Computed values

[DFT-PBEsol] trigonal BaIrGeO6 [P312, #149], (11-20) surface, thickness t = 10.2 Å (remark: not the ground state; doubtful: the cell isn't fully relaxed): net spin moment = 0.1 μB/atom
[DFT-HSE06] cubic NaIn2GaF6 [Fm-3m, #225], In_Ga (q = 0) defect, 40 atoms/cell: calculated largest eigenvalue gap in the neighborhood of the Fermi level = 3.841 eV, calculated energy gap between occupied and unoccupied states = 3.841 eV
[DFT (LDA)] rock-salt TaC [Fm-3m, #225], In_Ta defect, 1-in-27 replacement (remark: doubtful: it includes the strain energy of another functional's geometry): energy of substitution = 5.1 eV
[DFT-PBEsol] monoclinic CoRuP2 [P2_1/m, #11], (001) surface, thickness t = 17.3 Å: electronic DOS in a window of about ±0.2 eV centered on the Fermi energy = 0.507 states/eV per atom